First-principles data

We ran DFT-PBEsol on the Ruddlesden-Popper form of Ba$_5$Hf$_4$O$_{13}$ (unstressed, I4/mmm symmetry, parent RP axes ordered a ≤ b, single domain, 0 K, fixed strain) (remark: not checked against measurements; its symmetry isn't settled) and found that its secant permittivity along b between ±1 MV/cm is 42.6, its field-induced polarization along b at 1 MV/cm is 3.69 μC/cm² and its energy-storage density W at E = 1 MV/cm (E ∥ b) is 1.84 J/cm³.
When Ba/Hf co-doped SrTiO$_3$ perovskite (4 Ba replacing Sr and 4 Hf replacing Ti per 8 f.u.) (one special quasirandom structure, stress-free, SG Cc, pseudocubic axes a ≤ b ≤ c, single domain, 0 K, clamped) is calculated with DFT (LDA) (remark: the same calculation in r2SCAN+rVV10 missed its lab check; seems to include a switch that may be irreversible; the cell is polar, so this may be a frozen ferroelectric's response; omits the quantum motion that keeps real SrTiO3 non-polar), the dielectric constant along a between fields of ±1 MV/cm is 131, the induced polarization P$_{ind}$ (1 MV/cm, E ∥ a, stiffer sense) is 4.93 μC/cm², the energy stored per unit volume at 1 MV/cm along a, in the less easily polarised sense is 2.40 J/cm³, the electric-field-induced polarisation at 1 MV/cm along the softer of the ±a directions is 18.05 μC/cm² and the energy stored per unit volume at 1 MV/cm along a, in the more easily polarised sense is 6.48 J/cm³.
When perovskite SrZrO3 with 1 Ga for Zr and 1 F for O in 8 formula units (lowest arrangement found, stress-free, space group P1, pseudocubic axes a ≤ b ≤ c, single domain at 0 K and fixed strain) is calculated with DFT-PBEsol (remark: not checked against measurements; the cell is polar, so this may be a frozen ferroelectric's response), the dielectric constant along c between fields of ±1 MV/cm is 38.0, the change in c-axis polarization on applying 1 MV/cm along c with the stiffer polarity is 3.26 μC/cm², the dielectric energy density at 1 MV/cm along the stiffer of the ±c directions is 1.62 J/cm³, the dielectric polarization induced by a c-axis bias of 1 MV/cm of the softer polarity is 3.30 μC/cm² and the volumetric energy density stored on charging to 1 MV/cm along c with the softer bias polarity is 1.65 J/cm³.
When Ruddlesden-Popper Ba5Sn4O13 (stress-free, space group I4/mmm, the ideal Ruddlesden-Popper cell's axes a ≤ b, single domain at 0 K and fixed strain) is calculated with DFT (LDA) (remark: not checked against measurements), the secant permittivity along b between ±1 MV/cm is 20.6, the field-induced polarization along b at 1 MV/cm is 1.74 μC/cm² and the energy-storage density W at E = 1 MV/cm (E ∥ b) is 0.87 J/cm³.
We ran DFT (LDA) on anatase TiO2 with 1 Nd for Ti and 1 Ta for Ti in 16 formula units (lowest arrangement found, stress-free, space group Pm, the ideal anatase cell's axes a ≤ b, single domain at 0 K and fixed strain) (remark: the same calculation in r2SCAN+rVV10 missed its lab check; functionals disagree on whether it's polar; the cell is polar, so this may be a frozen ferroelectric's response) and found that its secant permittivity along b between ±1 MV/cm is 66.0, its field-induced polarization along b at 1 MV/cm is 5.75 μC/cm² and its energy-storage density W at E = 1 MV/cm (E ∥ b) is 2.36 J/cm³.
We ran r2SCAN+rVV10 with PBEsol's Born charges and ε∞ on the 8-formula-unit perovskite BaTiO$_3$ cell containing 1 Ca in place of Ti and 1 vacant O site (0 K clamped monodomain response, lowest-energy atomic arrangement found, zero-stress geometry in P1, axes a$_{pc}$ ≤ b$_{pc}$ ≤ c$_{pc}$) (remark: this method missed its lab check; functionals give different space groups; the cell is polar, so this may be a frozen ferroelectric's response) and found that its dielectric constant along a between fields of ±1 MV/cm is 114, its induced polarization P$_{ind}$ (1 MV/cm, E ∥ a, stiffer sense) is 8.78 μC/cm² and its electric-field-induced polarisation at 1 MV/cm along the softer of the ±a directions is 11.30 μC/cm².
When perovskite BaZrO$_3$ with 1 Sc_Zr and 1 Nb_Zr substitutions in 8 formula units (lowest-energy configuration located, stress-free, space-group symmetry C2/m, a$_{pc}$ ≤ b$_{pc}$ ≤ c$_{pc}$, clamped single domain at 0 K) is calculated with DFT (LDA) (remark: not checked against measurements), the dielectric constant along c between fields of ±1 MV/cm is 58.2, the change in c-axis polarization from 0 to 1 MV/cm is 5.07 μC/cm² and the ESD at 1 MV/cm along c is 2.52 J/cm³.
When anatase-phase TiO$_2$ in which sulfur replaces 1 of the oxygen atoms in 16 formula units (stress-free, space group P1, the ideal anatase cell's axes a ≤ b, single domain at 0 K and fixed strain) is calculated with DFT-PBEsol (remark: the same calculation in r2SCAN+rVV10 missed its lab check; functionals give different space groups; seems to include a switch that may be irreversible; the cell is polar, so this may be a frozen ferroelectric's response), the secant permittivity along b between ±1 MV/cm is 95.1, the change in b-axis polarization from 0 to 1 MV/cm, for the stiffer sign of the field is 6.36 μC/cm², the stored energy density at 1 MV/cm along the b axis for the stiffer field polarity is 3.09 J/cm³, the electric-field-induced polarisation under 1 MV/cm in the more polarisable sense of the b axis is 10.31 μC/cm² and the stored energy density at 1 MV/cm along the b axis for the softer field polarity is 3.23 J/cm³.